We ran AM05 on fcc Ni and found that its θD from elastic constants is 520.0 K. When Ni (Fm-3m) is measured, the Debye temperature is 390 K (bulk value). When In3P2As (I-4m2) is calculated with PBE+D4, the θD from elastic constants is 268.6 K. When YTaO4 (I4_1md, no. 109) is calculated with DFT (PBE), the θD from elastic constants is 439.1 K.